Simulation summary

## monoclinic Ge1 O8 Si2 Sn1 in Pm
GGA-PBE results
average volume per atom: 9.6 Å³ per atom